DFT results

[DFT-r2SCAN] Cs₃RhF₆ [C2/m]: volume = 21.3 Å³/atom